Computed values

compound & symmetry & functional & band gap E$_g$ including spin-orbit coupling (r2SCAN) [eV] \\
\hline
monoclinic Sr$_3$BiGaO$_6$ & No. 14 & r2SCAN + spin-orbit coupling & 2.30 \\